Computed values

| compound | symmetry | case | functional | remark | result |
|---|---|---|---|---|---|
| Zr10AlGaSn6 | P-31m | Hf substituting for Zr (site 2 of 3), 5% Hf | r2SCAN | - | density of states within about 0.4 eV of the Fermi level 0.588 states/eV per atom |
| Mg5Cd intermetallic | P-62m | - | r2SCAN | - | density of states within about 0.4 eV of the Fermi level 0.309 states/eV per atom; energy of mixing from Cd and Mg in the P63/mmc structure -44.09 meV/atom |
| Co2PtNi3Si6 (cobalt platinum nickel silicide) | Pm | neutral Ni monovacancy (site 2 of 3), supercell size: 24 atoms | PBEsol | - | density of states within about 0.4 eV of the Fermi level 0.321 states/eV per atom |
| Mn3Co3AsP2 | P-62m | - | revTPSS | - | density of states within about 0.4 eV of the Fermi level 0.538 states/eV per atom; spin polarisation near the Fermi level -33.98 %; largest spin moment on one atom 2.997 μB |
| Ti3V2Si3 (titanium vanadium silicide) | P6_3/mcm | - | PW91 | doubtful: the average over energy may be far from the value at the Fermi level itself, and can even change the other way | density of states within about 0.4 eV of the Fermi level 0.694 states/eV per atom |
| TiNbGe2 (titanium niobium germanide) | Amm2 | Ag on the Ti site, Ag doping level: 11.1% | r2SCAN | - | density of states within about 0.4 eV of the Fermi level 0.560 states/eV per atom |
| ScAl intermetallic | R-3m | at a (111) biaxial strain of +4.5% | PBEsol | - | density of states within about 0.4 eV of the Fermi level 0.593 states/eV per atom |
| ordered Ta0.5Nb0.5Ru3 | P4/mmm | neutral Ta monovacancy, supercell size: 32 atoms | LDA | - | density of states within about 0.4 eV of the Fermi level 1.166 states/eV per atom |